Calculated properties

Task: estimate the r2SCAN with HSE06's opening result for amorphous SiO2/largely crystalline HfO2 with an oxide layer of 50% La and 50% Pm (remark: a learned potential made the glass; 4f levels left out).
Answer: calculated band gap of the slab 5.011 eV

Task: estimate the a dielectric-dependent hybrid + spin-orbit coupling result for β-Al0.5Ga1.5O3/β-AlIn0.25Ga0.75O3 on β-AlGaO3(001).
Answer: CBM of β-AlIn0.25Ga0.75O3 relative to β-Al0.5Ga1.5O3 0.070 eV, calculated E_g(β-Al0.5Ga1.5O3) 5.659 eV and calculated E_g(β-AlIn0.25Ga0.75O3) 5.842 eV

Q: What does HSE06 + spin-orbit coupling give for the junction between gallium phosphide and GaAs0.25P0.6875Sb0.0625, pseudomorphic on In0.125Ga0.875P(001)?
A: The CBM of GaAs0.25P0.6875Sb0.0625 relative to GaP is 0.102 eV, the VBM of GaP relative to GaAs0.25P0.6875Sb0.0625 is -0.317 eV, the calculated E_g(GaP) is 2.069 eV and the calculated E_g(GaAs0.25P0.6875Sb0.0625) is 1.854 eV.

Q: What does r2SCAN with HSE06 band edges give for a-HfO2 with a crystalline HfMoC2 metal gate, interfacial oxygen 7 nm⁻² (remark: a learned potential made the glass; doubtful)?
A: The φ_Bp is 3.83 eV.

Q: What does DFT (r2SCAN) give for a-ZrO2 with a crystalline Pt3Ag metal gate, interfacial oxygen 7 nm⁻² (remark: a learned potential made the glass)?
A: The separated-electrode WF is 6.003 eV and the unrelaxed W_sep is 1.755 J/m².

Task: estimate the r2SCAN+rVV10 result for a MoSeTe/tungsten diselenide heterobilayer.
Answer: binding energy between the layers 17.43 meV/Å², interlayer separation 3.756 Å and interface dipole Δ -0.049 eV

Q: What does r2SCAN+rVV10 give for P-4m2 Ga2AsP(001) [zincblende (100)] on F-43m ZnS(100), fit 2 (remark: not checked against measurements)?
A: The VBM of Ga2AsP relative to ZnS is 0.87 eV and the CBM of Ga2AsP relative to ZnS is -0.45 eV.

Task: estimate the r2SCAN+rVV10 result for monoclinic gallium oxide (100) with a LaCuO2(01-12) overlayer.
Answer: interfacial work of separation 0.88 J/m², shortest nearest-neighbor distance across the interface 1.98 Å and interface dipole Δ -1.18 eV

Q: What does hybrid DFT (HSE06) give for C54-TiSi2(111)//Si(001) interface, Sn on Si site (1.12×10¹⁴/cm²) (remark: an idealized interface; the same calculation in r2SCAN failed its lab check)?
A: The segregation energy from bulk Si is -0.48 eV, the segregation energy referenced to the C54-TiSi2 interior (negative favours the interface) is -1.30 eV, the impurity energy in bulk C54 TiSi2 referenced to bulk Si is 0.81 eV and the change in n-type Schottky barrier height (doped − undoped) is -0.01 eV.

Q: What does r2SCAN with HSE06 band edges give for CaMg2 on AlN(10-10) (remark: this method failed its lab check)?
A: The φ_Bn is 2.42 eV and the φ_Bp is 3.19 eV.

Task: estimate the r2SCAN+rVV10 result for F-43m BAs(110) on Fddd SrN6(011).
Answer: interfacial work of separation 0.54 J/m², shortest nearest-neighbor distance across the interface 1.54 Å and interface dipole Δ 1.98 eV

Q: What does r2SCAN+rVV10 with HSE06 band edges give for F-43m CdS(110) on P-43n Ag3PO4(110)?
A: The VBM of CdS relative to Ag3PO4 is -0.41 eV and the CBM of CdS relative to Ag3PO4 is -0.07 eV.